Simulation summary

compound	method	first reactant's reacting Zr–N bond length [Å]	first-reactant Mayer bond order for the Zr–N bond that undergoes reaction	Zr Hirshfeld charge (first reactant) [e]	length of the reacting H–Si bond in the second reactant [Å]	Mayer bond index for the H-Si bond that reacts in the second reactant
homogeneous gas-phase reaction of the Zr(N(CH3)2)4 precursor with SiH4 (silylated product Zr(N(CH3)2)3(SiH3), byproduct HN(CH3)2)	ωB97X-D3(BJ)	2.05	0.90	0.67	1.48	0.96